formula & case & method & remark & mean adsorption energy per H atom (H taken from gaseous ½ H2, negative if exothermic) [eV] \\
\hline
a layer of atomic H on the Al/Ir-terminated IrAl(110) surface & 9.8 H atoms/nm² & r2SCAN+rVV10 on rescaled rev-vdW-DF2 geometries & the same calculation in rev-vdW-DF2 missed its lab check on pure metals & -0.70 \\
layer of atomic H on the Cu(111) surface & H areal density 15.8 atoms nm⁻² & BEEF-vdW on rescaled rev-vdW-DF2 geometries & the same calculation in rev-vdW-DF2 missed its lab check on pure metals & 0.06 \\
layer of atomic H on the Al/Rh-terminated RhAl(110) surface & H areal density 10.6 atoms nm⁻² & BEEF-vdW on rescaled rev-vdW-DF2 geometries & the same calculation in rev-vdW-DF2 missed its lab check on pure metals & -0.12 \\
layer of atomic H on the Co/Si-terminated CoSi(100) surface & H areal density 10.3 atoms nm⁻² & BEEF-vdW on rescaled rev-vdW-DF2 geometries & the same calculation in rev-vdW-DF2 missed its lab check on pure metals; the clean slab may be magnetic; metastable, as a structure with two adatoms bonded lies lower & -0.08 \\
a layer of atomic H on the stepped Mo(321) surface & 10.8 H atoms/nm² & rev-vdW-DF2 & this method missed its lab check on pure metals & -0.73 \\
layer of atomic H on the Ru(0001) surface & H areal density 10.5 atoms nm⁻² & BEEF-vdW on rescaled rev-vdW-DF2 geometries & the same calculation in rev-vdW-DF2 missed its lab check on pure metals; metastable, as a structure with another adatom moved lies lower & -0.36 \\
layer of atomic H on the Al-terminated Al3Ta(110) surface & H areal density 10.0 atoms nm⁻² & r2SCAN+rVV10 on rescaled rev-vdW-DF2 geometries & the same calculation in rev-vdW-DF2 missed its lab check on pure metals & -0.16 \\
layer of atomic H on the Si-terminated tetragonal MoSi2(112) surface & H areal density 9.7 atoms nm⁻² & rev-vdW-DF2 & this method missed its lab check on pure metals & -0.36 \\
layer of atomic H on the Al-terminated RuAl(100) surface & H areal density 9.8 atoms nm⁻² & RPBE on rescaled rev-vdW-DF2 geometries & the same calculation in rev-vdW-DF2 missed its lab check on pure metals & -0.06 \\